Calculated properties

r²SCAN+rVV10 gives C<sub>26</sub>H<sub>18</sub>Cl<sub>6</sub>FeN<sub>10</sub>S<sub>2</sub> [P-1] a density of states effective mass for electrons of 4.1 m_0, a N<sub>c</sub> at 300 K of 2.1e+20 cm^-3, a spacing of the two lowest CBs of 0.28 eV, a m<sub>h</sub> of 46 m_0, a hole DOS effective mass of 13 m_0 and an effective density of states in the valence band at 300 K of 1.1e+21 cm^-3.
r2SCAN predicts that AgRuCsH<sub>6</sub> [Cm] has a density of states effective mass for electrons of 4.6 m_0, a N<sub>c</sub> at 300 K of 2.4e+20 cm^-3, a spacing of the two lowest CBs of 1.54 eV, a m<sub>h</sub> of 2.4 m_0, a hole DOS effective mass of 4.7 m_0 and an effective density of states in the valence band at 300 K of 2.5e+20 cm^-3.
r2SCAN gives MgHgSnS4 [Imma] a density of states effective mass for electrons of 0.13 m_0, a N<sub>c</sub> at 300 K of 1.2e+18 cm^-3, a spacing of the two lowest CBs of 0.63 eV, a m<sub>h</sub> of 0.84 m_0, a hole DOS effective mass of 3.6 m_0 and an effective density of states in the valence band at 300 K of 1.7e+20 cm^-3.
r²SCAN+rVV10 predicts that DyTlP<sub>2</sub>Se<sub>6</sub> [P2<sub>1</sub>] has a density of states effective mass for electrons of 1.5 m_0, a N<sub>c</sub> at 300 K of 4.6e+19 cm^-3, a spacing of the two lowest CBs of 0.33 eV, a m<sub>h</sub> of 1.1 m_0, a hole DOS effective mass of 1.2 m_0 and an effective density of states in the valence band at 300 K of 3.2e+19 cm^-3.
r²SCAN+U gives trirutile Ta<sub>2</sub>FeO<sub>6</sub> a density of states effective mass for electrons of 2.1 m_0, a N<sub>c</sub> at 300 K of 7.4e+19 cm^-3, an energy separation to the next conduction band of the same spin of 0.06 eV, a m<sub>h</sub> of 22 m_0, a hole DOS effective mass of 28 m_0 and an effective density of states in the valence band at 300 K of 3.7e+21 cm^-3.
r²SCAN+rVV10 predicts that TlAg2ICl2 [P21/m] has a density of states effective mass for electrons of 0.60 m_0, a N<sub>c</sub> at 300 K of 1.2e+19 cm^-3, a spacing of the two lowest CBs of 1.16 eV, a m<sub>h</sub> of 2.6 m_0, a hole DOS effective mass of 3.3 m_0 and an effective density of states in the valence band at 300 K of 1.5e+20 cm^-3.
r²SCAN+U predicts that ScGeMoO6 [P42nm] has a density of states effective mass for electrons of 12 m_0, a N<sub>c</sub> at 300 K of 1e+21 cm^-3, an energy separation to the next conduction band of the same spin of 0.02 eV, a m<sub>h</sub> of 6.6 m_0, a hole DOS effective mass of 11 m_0 and an effective density of states in the valence band at 300 K of 9.6e+20 cm^-3.
r²SCAN+U predicts that K2V2O5 [C2/m] has a density of states effective mass for electrons of 8.0 m_0, a N<sub>c</sub> at 300 K of 5.6e+20 cm^-3, an energy separation to the next conduction band of the same spin of 0.05 eV, a m<sub>h</sub> of 8.6 m_0, a hole DOS effective mass of 11 m_0 and an effective density of states in the valence band at 300 K of 8.8e+20 cm^-3.
r2SCAN predicts that Fe<sub>2</sub>Ca<sub>11</sub>N<sub>10</sub> [Cm] has a density of states effective mass for electrons of 2.5 m_0, a N<sub>c</sub> at 300 K of 1e+20 cm^-3, an energy separation to the next conduction band of the same spin of 0.17 eV, an energy distance to the bottom of the conduction band of opposite spin of 0.04 eV, a m<sub>h</sub> of 2.8 m_0 and a hole DOS effective mass of 2.1 m_0.
r²SCAN+U predicts that Co6OF11 [P1] has a density of states effective mass for electrons of 17 m_0, a N<sub>c</sub> at 300 K of 1.8e+21 cm^-3, an energy separation to the next conduction band of the same spin of 0.17 eV, an energy distance to the bottom of the conduction band of opposite spin of 2.06 eV, a m<sub>h</sub> of 30 m_0 and a hole DOS effective mass of 14 m_0.
r²SCAN+U gives Ba2CoNpO6 [Fm-3m] a density of states effective mass for electrons of 11 m_0, a N<sub>c</sub> at 300 K of 9.1e+20 cm^-3, an energy separation to the next conduction band of the same spin of 0.00 eV, an energy distance to the bottom of the conduction band of opposite spin of 0.03 eV, a m<sub>h</sub> of 7.9 m_0 and a hole DOS effective mass of 11 m_0.
r²SCAN+rVV10 predicts that AgGdRaS<sub>3</sub> [C2/m] has a density of states effective mass for electrons of 0.54 m_0, a N<sub>c</sub> at 300 K of 1e+19 cm^-3, an energy separation to the next conduction band of the same spin of 0.45 eV, a m<sub>h</sub> of 0.83 m_0, a hole DOS effective mass of 1.4 m_0 and an effective density of states in the valence band at 300 K of 4.2e+19 cm^-3.
r2SCAN predicts that HfCu<sub>2</sub>Ba<sub>2</sub>S<sub>5</sub> [C2/m] has a density of states effective mass for electrons of 0.73 m_0, a N<sub>c</sub> at 300 K of 1.6e+19 cm^-3, a spacing of the two lowest CBs of 1.37 eV, a m<sub>h</sub> of 0.80 m_0, a hole DOS effective mass of 0.88 m_0 and an effective density of states in the valence band at 300 K of 2.1e+19 cm^-3.
r2SCAN predicts that AgGa(SeO4)2 [P-3] has a density of states effective mass for electrons of 0.43 m_0, a N<sub>c</sub> at 300 K of 7.2e+18 cm^-3, a spacing of the two lowest CBs of 1.86 eV, a m<sub>h</sub> of 7.0 m_0, a hole DOS effective mass of 25 m_0 and an effective density of states in the valence band at 300 K of 3.2e+21 cm^-3.
r²SCAN+rVV10 predicts that HgP<sub>2</sub> [R3m] has a density of states effective mass for electrons of 1.0 m_0, a N<sub>c</sub> at 300 K of 2.6e+19 cm^-3, a spacing of the two lowest CBs of 0.92 eV, a m<sub>h</sub> of 0.62 m_0, a hole DOS effective mass of 7.0 m_0 and an effective density of states in the valence band at 300 K of 4.7e+20 cm^-3.
r²SCAN+rVV10 predicts that C<sub>2</sub>H<sub>8</sub>N<sub>5</sub>O<sub>3</sub>P [P2<sub>1</sub>/c] has a density of states effective mass for electrons of 5.1 m_0, a N<sub>c</sub> at 300 K of 2.9e+20 cm^-3, a spacing of the two lowest CBs of 0.00 eV, a m<sub>h</sub> of 3.2 m_0, a hole DOS effective mass of 3.2 m_0 and an effective density of states in the valence band at 300 K of 1.4e+20 cm^-3.
r²SCAN+rVV10 predicts that C<sub>13</sub>H<sub>14</sub>FeO<sub>5</sub> [P-1] has a density of states effective mass for electrons of 9.0 m_0, a N<sub>c</sub> at 300 K of 6.8e+20 cm^-3, a spacing of the two lowest CBs of 0.01 eV, a m<sub>h</sub> of 16 m_0, a hole DOS effective mass of 11 m_0 and an effective density of states in the valence band at 300 K of 8.9e+20 cm^-3.
r²SCAN+rVV10 predicts that C13H15ClMoO3 [P-1] has a density of states effective mass for electrons of 13 m_0, a N<sub>c</sub> at 300 K of 1.2e+21 cm^-3, a spacing of the two lowest CBs of 0.00 eV, a hole DOS effective mass of 27 m_0, an effective density of states in the valence band at 300 K of 3.5e+21 cm^-3 and a VB1–VB2 splitting of 0.00 eV.
r²SCAN+rVV10 predicts that BaSrMgAsP [Cmc21] has a density of states effective mass for electrons of 0.50 m_0, a N<sub>c</sub> at 300 K of 8.8e+18 cm^-3, a spacing of the two lowest CBs of 0.80 eV, a m<sub>h</sub> of 0.90 m_0, a hole DOS effective mass of 0.98 m_0 and an effective density of states in the valence band at 300 K of 2.4e+19 cm^-3.
r2SCAN predicts that NaPaAs<sub>2</sub>O<sub>8</sub> [I-4m2] has a density of states effective mass for electrons of 28 m_0, a N<sub>c</sub> at 300 K of 3.6e+21 cm^-3, a spacing of the two lowest CBs of 0.00 eV, a m<sub>h</sub> of 4.7 m_0, a hole DOS effective mass of 7.0 m_0 and an effective density of states in the valence band at 300 K of 4.7e+20 cm^-3.
r²SCAN+rVV10 predicts that SnCs<sub>2</sub>O<sub>12</sub>H<sub>6</sub> [P-3] has a density of states effective mass for electrons of 3.4 m_0, a N<sub>c</sub> at 300 K of 1.6e+20 cm^-3, a spacing of the two lowest CBs of 1.05 eV, a m<sub>h</sub> of 7.9 m_0, a hole DOS effective mass of 15 m_0 and an effective density of states in the valence band at 300 K of 1.5e+21 cm^-3.
r2SCAN predicts that PtSi<sub>64</sub> [R-3m] has a density of states effective mass for electrons of 1.6 m_0, a N<sub>c</sub> at 300 K of 5.1e+19 cm^-3, a spacing of the two lowest CBs of 0.00 eV, a m<sub>h</sub> of 0.34 m_0, a hole DOS effective mass of 1.3 m_0 and an effective density of states in the valence band at 300 K of 3.6e+19 cm^-3.
r2SCAN predicts that Hg<sub>2</sub>Ag<sub>2</sub>KF<sub>7</sub> [Imm2] has a density of states effective mass for electrons of 0.52 m_0, a N<sub>c</sub> at 300 K of 9.4e+18 cm^-3, a spacing of the two lowest CBs of 1.68 eV, a m<sub>h</sub> of 27 m_0, a hole DOS effective mass of 30 m_0 and an effective density of states in the valence band at 300 K of 4.2e+21 cm^-3.
r²SCAN+U gives CoV3Sb2(PO4)6 [P1] a density of states effective mass for electrons of 14 m_0, a N<sub>c</sub> at 300 K of 1.3e+21 cm^-3, an energy separation to the next conduction band of the same spin of 0.04 eV, an energy distance to the bottom of the conduction band of opposite spin of 1.02 eV, a m<sub>h</sub> of 7.4 m_0 and a hole DOS effective mass of 3.4 m_0.